Calculated properties

1. Au1 Co1 Hf2 in P2$_1$/m: r2SCAN volume 17.7 Å³ per atom
2. MgLa2Rh4Si3 in P-4m2, neutral La interstitial, 30-atom cell: r2SCAN density of states within about 0.4 eV of the Fermi level 0.498 states/eV per atom
3. Li2 Mg1 S1 Si1 Te3 in Cm: PET-OMAD-S+D3(BJ) (machine-learned potential) volume 25.4 Å³ per atom
4. Au1 Cu1 Ga1 Sc1 in F$\bar{4}$3m, (110) facet, t$_{film}$ = 4.5 Å: r2SCAN density of states within about 0.2 eV of the Fermi level 0.454 states/eV per atom
5. Ge5 La8 Pt1 in I$\bar{4}$, Sb$_\text{Ge}$ defect (site 2 of 2), substituted fraction x = 1/10: PBEsol calculated gap between filled and empty levels 0.000 eV
6. Cr8 Ru5, (10$\bar{1}$1)-oriented slab, t ≈ 8 Å, outermost Cr atoms replaced with Mo: r2SCAN calculated band gap 0.00 eV
7. Al5 Ga3 N4 P4 in P1: r2SCAN hole mass (harmonic mean over directions) 0.463 m_e, energy of mixing from Ga2NP and Al2NP in the Cm structure 39.96 meV/atom
8. Ge4 Pd5 Pt4 in I4/m: PBEsol elastic constant C33 271.0 GPa, elastic constant C44 60.92 GPa, Poisson's ratio (Hill average) 0.381, longitudinal speed of sound in a polycrystal 4.265 km/s, transverse speed of sound in a polycrystal 1.868 km/s, elastic Debye temperature 254.9 K
9. Ba2 La1 O6 Ta1 in R$\bar{3}$, In$_\text{Ta}$ defect, substituted fraction x = 1/4: r2SCAN calculated widest gap near the Fermi level 4.020 eV, calculated gap between filled and empty levels 0.000 eV
10. Cu6 Ga5 Sc3 in C2/m, neutral Sc$_\text{i}$ defect, relative to the pure elements, supercell of 28 atoms: MACE-MPA-0 (machine-learned potential) formation energy 0.88 eV
11. C3 N2 Ti8 in C2/m, (110) facet, t$_{film}$ = 15.4 Å: PBEsol density of states within about 0.2 eV of the Fermi level 0.724 states/eV per atom
12. Hf1 S4 W1 in P2$_1$, (100) facet, t$_{film}$ = 11.3 Å: HSE06 electron affinity 5.06 eV
13. Ga1 Nb1 in I4$_1$/amd, (101) facet, t$_{film}$ = 10.7 Å: HSE06 work function 3.91 eV
14. Bi2 Co1 Ti4 in I4/mcm: PET-OMat-S (machine-learned potential) volume 19.6 Å³ per atom
15. Ru2Co2NiAl5 in R-3m: HSE06 (remark: doubtful: it includes the strain energy of another functional's geometry) formation energy -0.73 eV per atom
16. Ge3 Mo1 Si3 W2 in I4mm, (110) facet, t$_{film}$ = 9.2 Å: HSE06 work function 4.33 eV
17. Ga3 Ni4 Sn1 Sr2 in C222, Pb$_\text{Ga}$ defect (4-fold site), substituted fraction x = 1/9: optB86b-vdW density of states within about 0.4 eV of the Fermi level 0.576 states/eV per atom
18. Co2 Pt1 in Pnma, (100) facet, t$_{film}$ = 7.7 Å: r2SCAN density of states within about 0.2 eV of the Fermi level 0.754 states/eV per atom, spin polarisation near the Fermi level -62.74 %, largest spin moment on one atom 2.186 μB
19. Cu5 Pd1 Zn6 in Cmmm: r2SCAN lattice constant a 3.838 Å, lattice constant b 11.55 Å, lattice constant c 6.899 Å
20. As1 In4 P1 Sb2 in I$\bar{4}$: r2SCAN (remark: doubtful: the gap is so narrow that the bands may be inverted) mean electron effective mass 0.02 electron masses
21. Hg5ZnSeTe5 in P1, neutral Hg vacancy (site 2 of 5), 36-atom cell, from the pure elements: r2SCAN formation energy 1.45 eV
22. IrCoZn in I4mm: r2SCAN density of states within about 0.4 eV of the Fermi level 0.706 states/eV per atom, spin polarisation near the Fermi level -22.08 %, largest spin moment on one atom 1.818 μB
23. CaScSe2 in R-3m, (11-20) surface, 7.9 Å film: PBEsol surface energy 0.92 J/m²
24. Hf2NiC in Cmcm, (001) surface, 6.7 Å film: r2SCAN density of states within about 0.2 eV of the Fermi level 0.495 states/eV per atom
25. Cr1 Ga2 S4 in P$\bar{3}$m1, free-standing 2D crystal, 1-layer: r2SCAN+rVV10 net magnetic moment 0.55 μB per atom
26. In1 Sb2 Ti6 in P$\bar{6}$2m: PBEsol density of states within about 0.4 eV of the Fermi level 0.807 states/eV per atom
27. As8 Pd3 Rh1 in R$\bar{3}$, In$_\text{Pd}$ defect, substituted fraction x = 1/6: PBEsol substitution energy 1.59 eV
28. rock-salt ThC in Fm-3m, (001) surface, 13.2 Å film: HSE06 density of states within about 0.2 eV of the Fermi level 0.184 states/eV per atom
29. Ba2Ag in P31m, neutral Ba vacancy (11-fold site), 27-atom cell: LDA density of states within about 0.4 eV of the Fermi level 0.994 states/eV per atom
30. Au1 Ca2 Pt1 in Amm2, (010) facet, t$_{film}$ = 7.8 Å: PBEsol work function 3.01 eV
31. YScSe2 in R3m: r2SCAN calculated band gap 0.00 eV
32. Ruddlesden-Popper Ba2SnO4 in I4/mmm, Ag substituting for Sn, 1 in 5: AM05 net spin moment of the cell 1 μB, largest spin moment on one atom 0.277 μB